| formula | symmetry | method | calculated least direct gap [eV] |
|---|---|---|---|
| Mg6CrN5 | P6_3/mcm | HSE06 | 2.25 |
| Na3Ag(CO3)2 | C2/m | r2SCAN | 2.78 |